DFT-r2SCAN run on ordered Sc0.5Al0.5N (No. 166), -2.4% axial strain in the [11-20] direction finished: minimum optical phonon frequency ω_min at the Γ point (imaginary modes negative) = 212.7 cm⁻¹, orientation-averaged phonon thermal conductivity at 300 K = 29.33 W m⁻¹ K⁻¹, in-plane (⊥ c) lattice thermal conductivity at 300 K = 29.42 W m⁻¹ K⁻¹, κL along the c axis at 300 K = 29.16 W m⁻¹ K⁻¹, isotopically pure lattice thermal conductivity κ_pure at 300 K, averaged over x, y and z = 29.34 W m⁻¹ K⁻¹
DFT (LDA) run on ZnIrFeTi (No. 216) finished: minimum optical phonon frequency ω_min at the Γ point (imaginary modes negative) = 181.3 cm⁻¹
MACE-MPA-0 (machine-learned potential) run on InNi4Sb (No. 12), fixed Ni4AgSb cell finished: minimum optical phonon frequency ω_min at the Γ point (imaginary modes negative) = 60.51 cm⁻¹
DFT-HSE06 run on Au2InSb (No. 166), +2.4% axial strain in the [1-100] direction finished: minimum optical phonon frequency ω_min at the Γ point (imaginary modes negative) = 73.68 cm⁻¹
DFT-r2SCAN run on Cu2HgZrSe2Te2 (Fmm2), +2% biaxial strain in the (100) plane, other dimensions held finished: minimum optical phonon frequency ω_min at the Γ point (imaginary modes negative) = 25.38 cm⁻¹
PET-OMat-S (machine-learned potential) run on ZnCu3Ag2 (No. 123) finished: minimum optical phonon frequency ω_min at the Γ point (imaginary modes negative) = 77.13 cm⁻¹
MACE-MPA-0 (machine-learned potential) run on AgInSe2 (silver indium selenide) (No. 166) finished: minimum optical phonon frequency ω_min at the Γ point (imaginary modes negative) = 47.43 cm⁻¹
MACE-MPA-0 (machine-learned potential) run on Sr4Au4As3P (Imm2), -1.5% biaxial strain in the (001) plane, other dimensions held finished: minimum optical phonon frequency ω_min at the Γ point (imaginary modes negative) = 18.59 cm⁻¹